{"compound": "V3Si2 (100) surface", "space_group": "P4/mbm", "system": "6.3 Å thick film", "method": "PET-MAD-S 1.6 (machine-learned potential)", "surface energy γ [J m⁻²]": 2.90}
{"compound": "GaB2P3", "space_group": "Cm", "system": "neutral P vacancy (site 1 of 6), 24-atom cell", "method": "DFT (PBEsol)", "remark": "doubtful: the moment doesn't fit the electron count, so bands are partly filled on this k-mesh", "net magnetic moment of the simulation cell (spin only) [μB]": 0.896, "maximum spin magnetic moment on a single atom [μB]": 0.241}
{"compound": "chalcopyrite CuInSe2", "space_group": "I-42d", "system": "Te substituting for In, 1 in 8", "method": "DFT (r2SCAN)", "substitutional energy [eV]": 3.00}
{"compound": "Cr2Pd3Pt3", "space_group": "Fmmm", "method": "MACE-MPA-0 (machine-learned potential)", "VRH shear modulus G [GPa]": 90.48, "Hill-averaged Young's modulus [GPa]": 236.1, "highest Gamma-point phonon wavenumber of the calculated cell [1/cm]": 230.9, "E_mix (ref. CrPt3 and CrPd3, both Pm-3m) [meV atom⁻¹]": -19.05, "Voigt-Reuss-Hill Poisson ratio ν_VRH": 0.305, "vL (polycrystal) [km/s]": 4.817}
{"compound": "Ta3IrRh2", "space_group": "P4/mmm", "system": "neutral missing Ta atom (next to 8 Rh and 4 Ta), supercell of 24 atoms", "method": "hybrid DFT (HSE06)", "density of states N(E) averaged over approximately EF ± 0.4 eV [states/eV per atom]": 0.569}
{"compound": "ThFe2Ge2", "space_group": "I4/mmm", "system": "Si at the Ge position, site fraction 1/10", "method": "OFR2", "density of states N(E) averaged over approximately EF ± 0.4 eV [states/eV per atom]": 0.739}
{"compound": "Al2SeS2", "space_group": "Cc", "method": "PET-MAD-S 1.6 (machine-learned potential)", "polycrystalline transverse sound velocity [km/s]": 2.860, "elastic Debye temperature θD [K]": 331.2}
{"compound": "Zn6S5Te (100) surface", "space_group": "C2", "system": "11.6 Å thick film", "method": "r2SCAN+D3(BJ)-ATM", "VBM depth below vacuum [eV]": 5.88}
{"compound": "Li3HTeO4", "space_group": "P21/m", "system": "neutral Li-on-Te antisite, supercell of 36 atoms", "method": "DD-r2SCANH", "remark": "doubtful", "calculated largest eigenvalue gap in the neighborhood of the Fermi level [eV]": 4.009}
{"compound": "Mn2Rh3Ge", "space_group": "P-3m1", "system": "neutral Mn-on-Rh antisite (next to 2 Ge and 6 Mn), supercell of 36 atoms", "method": "DFT (PBEsol)", "average outward displacement of the defect's nearest neighbors [Å]": -0.051, "max. displacement of host atoms [Å]": 0.052}
{"compound": "AgAl5 (10-10) surface", "space_group": "P-3m1", "system": "5.0 Å thick film", "method": "r2SCAN+SOC", "work function φ [eV]": 4.22}
{"compound": "MgCdZnO3", "space_group": "P-4m2", "system": "neutral Zn-on-Mg antisite, 48-atom cell, from the pure elements", "method": "DFT (r2SCAN)", "formation energy E_f [eV]": 2.44}
{"compound": "NbTi2Mo2S10", "space_group": "Cm", "system": "neutral missing S atom (site 4 of 10), supercell of 30 atoms", "method": "r2SCAN+D3(BJ)", "density of states N(E) averaged over approximately EF ± 0.4 eV [states/eV per atom]": 0.406}
{"compound": "half-Heusler NaCdAs", "method": "hybrid DFT (HSE06)", "calculated minimum direct band gap [eV]": 0.245}
{"compound": "Lu5Sc3C6", "space_group": "P1", "method": "DD-r2SCANH+SOC", "calculated band gap [eV]": 1.08}
{"compound": "Ag2Cu3Al (001) surface", "space_group": "P2/m", "system": "13.1 Å thick film", "method": "DFT (r2SCAN)", "mean nearest-neighbour (NN) spacing [Å]": 2.566, "slab thickness d between the centres of the outermost atoms [Å]": 11.13, "minimum distance between any two atoms [Å]": 2.507}